DFT results

formula & space group & case & theory & result \\
\hline
ZrBaN₂ & I4̄2d & - & GGA-PBEsol & incompressibility 85 GPa \\
ordered Cd₀.₂₅Zn₀.₇₅Te & P4̄m2 & +0.8% (001) biaxial strain & PBEsol+U & average volume per atom 29.4 Å^3/atom \\